First-principles data

1. Re in P63/mmc, free-standing 0.56 nm diameter [10-10] nanowire, 8 atoms per repeat: RPBE on rescaled r2SCAN geometries density of states at the Fermi level 1.16 states/(eV atom)
2. nonpolar orthorhombic Pbcn polymorph of Hf0.5Zr0.5O2 at cation fractions of 12.5% Sc and 6.25% Mo, stress-free, one quasi-random Hf13Zr13Sc4Mo2O64 cell: r2SCAN+rVV10 average QTAIM atomic charge of Sc 2.14 e, average QTAIM atomic charge of Hf 2.73 e, average QTAIM atomic charge of Zr 2.70 e, average QTAIM atomic charge of Mo 2.88 e, average QTAIM atomic charge of O -1.33 e